DFT results

rock-salt LiCl(110) surface, 14.3-Å-thick slab
functional: LAK
ionization potential: 7.2 eV

Sn2STe(010) surface in #8, 6.4-Å-thick slab
functional: r²SCAN
EA: 4.1 eV

alpha-NiS(10-10) surface, 14.9-Å-thick slab
functional: r²SCAN
density of electronic states g(E) within roughly 0.2 eV on either side of the Fermi level: 0.679 states/eV per atom

FeNi4 in #71
functional: vdW-DF-cx
net magnetic moment μ: 1.0 μB/atom
observed: FeNi4 (fcc, Fm-3m): saturation moment per atom = 1 μB (0 K)

HfTiC2(110) surface in #123, 11.2-Å-thick slab
functional: WC
remark: doubtful: it includes the strain energy of another functional's geometry
specific surface energy: 1.8 J m-2

In4S5Se(100) surface in #5, 19.5-Å-thick slab
functional: PBE
theoretical min. direct gap: 0.453 eV

HfZr3O8 in Amm2, Nb substituting for Zr (site 2 of 2), 1 in 6
functional: r²SCAN
substitutional energy: 3.3 eV

SnSiO4 in Cmmm
functional: r²SCAN
atomic volume: 10 Å³/atom

InAlSbAs in P3m1, (11-20) surface, 19.7 Å film
functional: r2SCAN+D3(BJ)-ATM
ionization potential: 5.0 eV

AlGa5Se3S3, 2D slab
functional: r²SCAN
average in-plane Young's modulus of the sheet: 81.88 N/m

Mo4S5Se3 in #6
functional: PET-MAD-S 1.6+D3(BJ) (machine-learned potential)
atomic volume: 19 Å³/atom

MgCO3 in #62
functional: SevenNet-0 (machine-learned potential)
formation energy: -2.1 eV per atom
observed: MgCO3 (R-3c): formation enthalpy = -261.7 kcal/mol (298 K)

Mg2Cd(001) surface in #63, 5.0-Å-thick slab
functional: SevenNet-0 (machine-learned potential)
specific surface energy: 0.5 J m-2

TiGeSi(001) surface in #15, 8.7-Å-thick slab
functional: PBE
work function: 3.8 eV

SnGeO4 in P21/c, (010) surface, 9.9 Å film
functional: PBE0@PBE
EA: 6.1 eV

LaIn2ScO6 in #146
functional: LDA
remark: doubtful: it includes the strain energy of another functional's geometry
formation energy: -2.8 eV per atom

CdI2, substitutional aluminum on the cadmium site (AlCd) in a sheet, doped with 14.3% aluminum, biaxially strained in-plane by +2.25%
functional: HSE06@PBE
EA: 3.8 eV

TaB, (001) film, about 8 Å thick
functional: BLYP
work function: 3.4 eV

AlPO4 in I-4, neutral Al vacancy, under -1% of biaxial strain in the (001) plane, 30-atom cell
functional: PBEsol
theoretical maximum gap around the Fermi energy: 4.678 eV
theoretical gap between the highest occupied and lowest unoccupied levels: 0.167 eV
observed: undoped AlPO4 (phase not stated): optical gap = 8.1 eV

orthorhombic FeTe2(010) surface, 18.5-Å-thick slab
functional: PBE
remark: doubtful
work function: 4.6 eV

In4S4TeSe in #1
functional: rev-vdW-DF2
atomic volume: 25 Å³/atom

WZ GaAs, neutral arsenic vacancy (VAs), 36-atom supercell
functional: LDA
remark: doubtful
total spin moment per cell: 0.219 Bohr magnetons
highest spin magnetic moment among all atomic sites: 0.013 Bohr magnetons

Na2ReBr6, 2D slab
functional: HSE06
ionization potential: 7.5 eV

LiCuGa2S4 in #42
functional: LDA
theoretical band-gap energy: 1.2 eV

Rb4GaVF12 in P-3m1, neutral V interstitial, 36-atom cell
functional: PBEsol
total spin moment per cell: 5 Bohr magnetons
highest spin magnetic moment among all atomic sites: 1.918 Bohr magnetons

Sc4InN5 in #12, substitutional oxygen on the nitrogen site (ON) (next to 1 In and 5 Sc), 1 of 15 replaced
functional: PBE
theoretical maximum gap around the Fermi energy: 0.808 eV
theoretical gap between the highest occupied and lowest unoccupied levels: 0.000 eV

Ti3Co3Ge2Si in P3
functional: r2SCAN+rVV10
remark: doubtful: the average over energy may be far from the value at the Fermi level itself, and can even change the other way
density of electronic states g(E) within roughly 0.4 eV on either side of the Fermi level: 0.659 states/eV per atom

WMoS3Se in #6, 2D slab, number of layers: 1
functional: PET-OMat-S+D3(BJ) (machine-learned potential)
cleavage energy: 0.5 J m-2

Sn2GeSiO8 in #35, neutral oxygen vacancy (VO) (site 1 of 4), 24-atom supercell
functional: PBEsol
average outward relaxation of the first-neighbor shell around the defect: -0.141 Å
max. displacement of host atoms: 0.501 Å

Y2TaNbO8 in #3, neutral niobium-on-yttrium antisite (NbY) (site 2 of 2), 24-atom supercell
functional: PBE
average outward relaxation of the first-neighbor shell around the defect: -0.030 Å
max. displacement of host atoms: 0.312 Å

GeSi2(010) surface in #74, 11.7 Å film with H-terminated surfaces
functional: PBE
ionization potential: 4.5 eV

Si(111) surface, 12.6 Å film with H-terminated surfaces
functional: HSEsol
theoretical band-gap energy: 1.6 eV
observed: bulk Si (cubic, Fd-3m): band gap = 1.12 eV (298 K)